crystal	theory	remark	result
amorphous Zn₀.₄₁Sn₀.₂₆Al₀.₂₅Ga₀.₀₈O₁.₄₂₅	r2SCAN with HSE06's shift	a learned potential made the glass	refractive index at 633 nm 1.934
amorphous Ge₀.₁₅Sb₀.₄₇Te₀.₃₈	r2SCAN with HSE06's shift	a learned potential made the glass; this method failed a lab check: Tauc gap, between like materials	computed Tauc gap 0.390 eV
amorphous Ge₀.₃₃₅S₀.₆₆₅	a learned potential	-	density 2.527 g/cm³; number density 33.34 atoms/nm³; mean coordination 2.675
amorphous SiCaOxNy (Si:Ca = 81:19, O:N = 27:73)	r2SCAN with HSE06's shift	a learned potential made the glass	computed Tauc gap 4.66 eV; refractive index at 633 nm 1.932
amorphous Ge36S64	r2SCAN+D3	a learned potential made the glass	formation energy -0.273 eV/atom
amorphous Ge₀.₁₄Te₀.₆₇Se₀.₁₉	r2SCAN with HSE06's shift	a learned potential made the glass	refractive index at 1550 nm 4.148
amorphous Nb₀.₃₅Al₀.₀₇Te₀.₅₈O₂.₁₄	r2SCAN with HSE06's shift	a learned potential made the glass	computed Tauc gap 3.63 eV; refractive index at 633 nm 2.144
amorphous HfYSiOxNy (Hf:Y:Si = 66:21:13, O:N = 67:33)	r2SCAN with HSE06's shift	a learned potential made the glass	computed Tauc gap 3.84 eV; refractive index at 633 nm 2.208
amorphous Al43Ge42Si10Ga5 oxide	DFT-r2SCAN	a learned potential made the glass	static dielectric constant 7.63
amorphous Si73C20H7 at 2.381 g/cm³	r2SCAN with HSE06's shift	a learned potential made the glass; this method failed a lab check: refractive index	refractive index at 633 nm 3.743
amorphous Sr₀.₅Si₀.₃Al₀.₂O₁.₄	DFT-HSE06	a learned potential made the glass	computed gap with tail states 5.06 eV
amorphous Si71Al29 oxynitride with 30% N	r2SCAN with HSE06's shift	a learned potential made the glass	computed Tauc gap 5.73 eV; refractive index at 633 nm 1.701